Task: estimate the r²SCAN result for O at the asymmetric 33.6° grain boundary (-2 -13 5)/(-3 -3 2) (Σ33) in bcc Mo (minimum-energy arrangement found, solute density 5.73 atoms nm⁻²) (remark: not checked against measurements; a lower structure may exist).
Answer: mean segregation energy per solute atom from the most favorable site in bulk Mo, negative if bound -2.78 eV

Q: What does BEEF-vdW on rescaled rev-vdW-DF2 geometries give for one Sn-for-Si substitution 0.4 Å deep in NbSi<sub>2</sub>(10-12) with Si termination (remark: the same calculation in rev-vdW-DF2 missed its lab check on pure metals)?
A: The substitution energy referenced to solid α-Sn and solid Si is -0.21 eV and the E<sub>segr</sub> from a like site at 4.1 Å depth to this site (negative if exothermic) is -1.86 eV.

Task: estimate the transition-state theory on r²SCAN+rVV10 result for the reaction [C4H7O]* + Hf(OtBu)4 → OtBu* + [C4H7O]Hf(OtBu)3* (Hf(OtBu)4 = tetrakis(tert-butoxo)hafnium) at a full inhibitor layer of butanal (bound by butanal → C4H7O* + ½ H2; 3.8 per nm²), less one molecule per cell, on bare Ru(0001) (1.57 nm² cell, gas at 10 Pa) (remark: not checked against measurements; with estimated vibrations).
Answer: common logarithm of the net per-site reaction rate in s⁻¹ at 150 °C, competition from other reactions ignored -17.6, common logarithm of the net per-site reaction rate in s⁻¹ at 250 °C, competition from other reactions ignored -15.3 and common logarithm of the net per-site reaction rate in s⁻¹ at 350 °C, competition from other reactions ignored -13.7

Task: estimate the HSE06 on r²SCAN geometries result for an O atom (bonded to 1 In, 1 Ga and 1 Zn; to 2 In, 1 Ga and 1 Zn without the defect; 2.73 Å from the defect) at an O vacancy holding one H (charge +1; as H on metal; the missing O was bonded to 2 In and 1 Ga; nearest metals In at 2.1 Å, In at 2.4 Å, Zn at 2.6 Å, Ga at 2.7 Å and Zn at 3.1 Å) in amorphous In-Ga-Zn oxide (In:Ga:Zn = 2:1:1) (remark: such values missed their lab check; a learned potential made the glass).
Answer: nuclear quadrupole coupling constant C_Q of ¹⁷O -3.93 MHz

Task: estimate the B2GP-PLYP-D3(BJ)//ωB97X-D3(BJ) result for gaseous RuCl2Br⁺ (triplet, cation of: bromodichlororuthenium) (remark: the singlet is spin-contaminated, so the true gap is probably about twice this; a ground state's spin is unsure).
Answer: S–T gap E<sub>singlet</sub> − E<sub>triplet</sub> (without ZPVE) 0.35 eV

Q: What does transition-state theory on optB88-vdW//r²SCAN+rVV10 give for the reaction Hf(NMe2)4 → C8H23HfN4* + H* (by C-H scission; Hf(NMe2)4 = tetrakis(dimethylamido)hafnium) at a full inhibitor layer of acetic acid (bound by AcOH + OH* → C2H3O2* + H2O; 3.8 per nm²) on disordered RuO<sub>2</sub> layer on Ru(0001), with 3.8 OH per nm² (a model of ruthenium's native oxide) (1.57 nm² supercell, gas pressure 10 Pa) (remark: not checked against measurements; a product has no bond to the surface, and might desorb; its electronic state is in doubt; one patch of a glass that a learned potential made; the product can fall back, so it assumes a further step that takes 1 s; with estimated vibrations)?
A: The common logarithm of the net per-site reaction rate in s⁻¹ at 150 °C, competition from other reactions ignored is -6.5, the common logarithm of the net per-site reaction rate in s⁻¹ at 250 °C, competition from other reactions ignored is -8.7 and the common logarithm of the net per-site reaction rate in s⁻¹ at 350 °C, competition from other reactions ignored is -10.3.

Q: What does RPBE on r²SCAN+rVV10 geometries give for a shorted capacitor of wurtzite Al0.67Sc0.33N (0001) between Al(111) electrodes (8 cation planes thick, ordered alloy with zigzag chains of the rarer cation, fcc Al strained to fit the film, abrupt single-domain model, with 1/3 N removed for each outermost cation at its top interface, at the bottom electrode) (remark: the same calculation in r2SCAN+rVV10 missed its lab check; an electrode reconstructed; includes any change in the interface's bonding)?
A: The change in the interfacial barrier E<sub>C</sub> − E<sub>F</sub> on ferroelectric switching (P away from minus toward the electrode) is -0.23 eV.

Q: What does rev-vdW-DF2//r²SCAN+rVV10 give for the reaction AlMe2(OiPr) → AlMe(OiPr)* + Me* (AlMe2(OiPr) = isopropoxodimethylaluminium) on clean Co(0001) (simulation cell cross-section 0.84 nm²) (remark: not checked against measurements)?
A: The ΔE, separated reactants → adsorbed products is -1.94 eV.